Simulation summary

* an O vacancy with 2 N in place of 2 O beside it near the interface of amorphous Al2O3 on amorphous InGaZn4O7, 0.2 Å into the amorphous Al2O3 from interface 1: DFT-HSE06 (remark: one site in one model) net spin magnetic moment in charge state +2 0.00 μ_B
* Si vacancy near the interface of SiO2 on Si(001) under 1.5% biaxial tension, 2.1 Å into Si from interface 1, 4-fold Si-coordinated site: DFT-HSE06 (remark: one site in one model; the defect moves or rebonds away from this site) net spin magnetic moment in charge state +2 0.00 μ_B, shortest Si–Si internuclear distance across the vacancy with defect charge q = +2 2.40 Å
* O vacancy with Mg in place of Hf beside it near the interface of amorphous HfO2 on amorphous In2O3, 0.0 Å from interface 1 on the amorphous HfO2 side: DFT-HSE06 (remark: one site in one model) net spin magnetic moment in charge state +1 1 μ_B, peak single-atom spin from Hirshfeld population analysis, on O, in the +1 charge state 0.64 μ_B
* near-interface oxygen vacancy in a-Al2O3/a-InGaZnO4, layer: amorphous Al2O3, distance from interface 1: 1.2 Å, bonded atoms: 2 Al + 1 Ga: DFT-HSE06 (remark: one site in one model) net spin magnetic moment in charge state +2 0.00 μ_B, smallest Al-Ga spacing across the vacancy for defect charge +2 3.44 Å
* N on Se's site beside a vacancy of Se in the same plane in free-standing monolayer 2H-MoSe2: DFT-HSE06 (remark: may be a broken-symmetry spin state; such sites, shapes and spins missed their lab check) overall spin moment when the charge is -2 1 μ_B
* an O vacancy near the interface of Al2O3 on GaN(0001), 1.1 Å into the amorphous Al2O3 from interface 2, the N face, (000-1), of GaN against Al2O3, at a site bonded to 3 Al: DFT-HSE06 (remark: one site in one model; the defect moves or rebonds away from this site) net spin magnetic moment in charge state -2 0.00 μ_B, shortest Al–Al internuclear distance across the vacancy with defect charge q = -2 2.99 Å
* Mg on In's site in free-standing monolayer InSe: DFT-HSE06 (remark: such sites, shapes and spins missed their lab check) overall spin moment when the charge is -1 0.0 μ_B, distance from Mg to the nearest Se atom, charge state q = -1 2.59 Å, q_Bader(Mg), charge state -1 1.57 e
* near-interfacial V_O defect with one N atom added, a-SiO2 on a-InGaZnO4, model #2, 0.5 Å from interface 1 on the amorphous InGaZnO4 side: DFT-HSE06 (remark: one site in one model) net spin magnetic moment in charge state +2 1 μ_B, length of the shortest bond formed by the N atom, with O, charge state +2 1.416 Å, intrinsic atomic orbital (IAO) partial charge of N in charge state +2 -0.50 e, peak single-atom spin from Hirshfeld population analysis, on N, in the +2 charge state 0.63 μ_B
* O on an outer site of N in free-standing monolayer MoSi2N4: DFT-HSE06 (remark: such sites, shapes and spins missed their lab check) overall spin moment when the charge is +1 0.0 μ_B, distance from O to the nearest Si atom, charge state q = +1 1.79 Å, q_Bader(O), charge state +1 -1.70 e, overall spin moment when the charge is -1 0.0 μ_B, distance from O to the nearest Si atom, charge state q = -1 1.62 Å, q_Bader(O), charge state -1 -1.67 e
* near-interfacial H_i defect in an a-HfO2/a-SiO2 stack, on the a-SiO2 side, 0.7 Å from interface 2, bonds: 1 O at charge +1, 1 Hf at charge -1: DFT-HSE06 (remark: one site in one model; its depth differs with its charge) net spin magnetic moment in charge state +1 0.00 μ_B, length of the shortest bond formed by the H atom, with O, charge state +1 0.967 Å, intrinsic atomic orbital (IAO) partial charge of H in charge state +1 0.40 e
* an N vacancy near the interface of SiO2 on GaN(1-100), 1.8 Å into the GaN from interface 2, at a site bonded to 4 Ga: DFT-HSE06 (remark: one site in one model) net spin magnetic moment in charge state 0 1 μ_B, shortest Ga–Ga internuclear distance across the vacancy with defect charge q = 0 2.76 Å, peak single-atom spin from Hirshfeld population analysis, on Ga, in the 0 charge state 0.24 μ_B
* near-interfacial V_O defect with one S atom added, a-HfO2 on a-InGa3Zn2O8, 0.7 Å from interface 1 on the amorphous InGa3Zn2O8 side: DFT-HSE06 (remark: one site in one model) net spin magnetic moment in charge state +1 1 μ_B, length of the shortest bond formed by the S atom, with Zn, charge state +1 2.241 Å, intrinsic atomic orbital (IAO) partial charge of S in charge state +1 -0.33 e, peak single-atom spin from Hirshfeld population analysis, on S, in the +1 charge state 0.58 μ_B